First-principles data

crystal, system, theory, remark, result
non-crystalline InGaZnO₄, "O atom (bonded to 3 In at 2.05 to 2.19 Å), quenched sample no. 4, free of defects", HSE06 on r2SCAN geometries, such values missed their lab check; a learned potential made the glass, C_Q(¹⁷O) 5.38 MHz
non-crystalline In–Ga–Zn oxide with [In]:[Ga]:[Zn] = 1:3:2, "O atom (bonded to 1 In and 2 Ga; to 1 In, 1 Ga and 1 Zn without the defect; 2.31 Å from the defect) at an O vacancy (charge +2; the missing O was bonded to 1 In and 2 Ga; nearest metals Ga at 2.2 Å, In at 2.6 Å, Ga at 3.0 Å, Zn at 3.4 Å and In at 3.5 Å)", DFT (r2SCAN), such values missed their lab check; a learned potential made the glass; includes a lasting rearrangement of the glass, C_Q(¹⁷O) 5.46 MHz; EFG asymmetry parameter η 0.49
non-crystalline In–Ga–Zn oxide with [In]:[Ga]:[Zn] = 1:2:1, "O atom (bonded to 1 Ga and 2 Zn; 3.26 Å from the defect) at an O vacancy holding one H (charge -1; as H on metal; the missing O was bonded to 1 Ga and 3 Zn; nearest metals Zn at 1.7 Å, Zn at 1.8 Å, Zn at 2.3 Å, Ga at 2.8 Å and In at 3.5 Å)", LAK on r2SCAN geometries, "such values missed their lab check; a learned potential made the glass; metals trap two of the electrons, and in HSE06 such forms are almost never as stable as charge +1", C_Q(¹⁷O) 3.57 MHz
non-crystalline In–Ga–Zn oxide with [In]:[Ga]:[Zn] = 3:1:1, "O atom (bonded to 1 In, 1 Ga and 1 Zn; to 2 In, 1 Ga and 1 Zn without the defect; 2.60 Å from the defect) at an O vacancy holding one H (charge +1; as H on metal; the missing O was bonded to 2 In and 2 Zn; nearest metals Zn at 1.8 Å, In at 2.2 Å, Zn at 2.6 Å, In at 3.1 Å and Ga at 3.1 Å)", HSE06 on r2SCAN geometries, such values missed their lab check; a learned potential made the glass, C_Q(¹⁷O) 5.13 MHz